gas-phase reaction InMe2(SiH3) → InMe2 + SiH3 by a collision-limit estimate on PBE0-D3(BJ) (remark: not checked against measurements) → upper limit of log10 k∞ (k∞ in s⁻¹) at 200 °C -10.1, upper limit of log10 k∞ (k∞ in s⁻¹) at 300 °C -5.2, upper limit of log10 k∞ (k∞ in s⁻¹) at 400 °C -1.8
gas-phase reaction VCl3(NCO) → VCl3 + NCO by a collision-limit estimate on CCSD(T)//PBE0-D3(BJ) (remark: not checked against measurements; the program warned about an electronic state) → upper limit of log10 k∞ (k∞ in s⁻¹) at 200 °C -16.9, upper limit of log10 k∞ (k∞ in s⁻¹) at 300 °C -10.7, upper limit of log10 k∞ (k∞ in s⁻¹) at 400 °C -6.4
gas-phase reaction [Zn(Me-amd)2]2 → 2 Zn(Me-amd)2, Me-amd: N,N'-dimethylacetamidinato by a collision-limit estimate on r2SCAN-D4//PBE0-D3(BJ) (remark: not checked against measurements) → upper limit of log10 k∞ (k∞ in s⁻¹) at 200 °C 5.3, upper limit of log10 k∞ (k∞ in s⁻¹) at 300 °C 7.9, upper limit of log10 k∞ (k∞ in s⁻¹) at 400 °C 9.8
gas-phase reaction MoCl5(AsH3) → MoCl5 + AsH3 by a collision-limit estimate on PBE0-D3(BJ) (remark: not checked against measurements) → upper limit of log10 k∞ (k∞ in s⁻¹) at 200 °C 12.0, upper limit of log10 k∞ (k∞ in s⁻¹) at 300 °C 13.0
the gas-phase reaction [Ca(NH2)2]2 → 2 Ca(NH2)2 by a collision-limit estimate on r2SCAN-D4//PBE0-D3(BJ) (remark: not checked against measurements) → upper limit of log10 k∞ (k∞ in s⁻¹) at 200 °C -13.0, upper limit of log10 k∞ (k∞ in s⁻¹) at 300 °C -7.5, upper limit of log10 k∞ (k∞ in s⁻¹) at 400 °C -3.6
gas-phase reaction [CaMe2]2 → 2 CaMe2 by a collision-limit estimate on ωB97M(2)//PBE0-D3(BJ) (remark: not checked against measurements) → upper limit of log10 k∞ (k∞ in s⁻¹) at 200 °C -3.8, upper limit of log10 k∞ (k∞ in s⁻¹) at 300 °C 0.3, upper limit of log10 k∞ (k∞ in s⁻¹) at 400 °C 3.1
gas-phase reaction TiCp(OMe)3 → Ti(OMe)3 + Cp by a collision-limit estimate on r2SCAN-D4//PBE0-D3(BJ) (remark: not checked against measurements) → upper limit of log10 k∞ (k∞ in s⁻¹) at 200 °C -12.2, upper limit of log10 k∞ (k∞ in s⁻¹) at 300 °C -6.4, upper limit of log10 k∞ (k∞ in s⁻¹) at 400 °C -2.3
the gas-phase reaction Ga(guan) → Ga + guan, guan: N,N'-diisopropyl-2-dimethylamidoguanidinato by a collision-limit estimate on CCSD(T)//PBE0-D3(BJ) (remark: not checked against measurements; the program warned about an electronic state) → upper limit of log10 k∞ (k∞ in s⁻¹) at 200 °C -23.1, upper limit of log10 k∞ (k∞ in s⁻¹) at 300 °C -16.0, upper limit of log10 k∞ (k∞ in s⁻¹) at 400 °C -11.1